First-principles data

La5Ir2Ag (space group I4/mcm) | r2SCAN meta-GGA | first-neighbor distance r(La–Ir): 2.95 Å | first-neighbor distance r(La–Ag): 3.47 Å